Computed values

* IrPt4Ag3 (space group P3m1, #156): PBEsol electronic density of states near the Fermi level (within about 0.2 eV) 1.219 states/eV per atom, degree of spin polarisation around E_F 0.96 %, maximum spin magnetic moment on a single atom 0.118 μB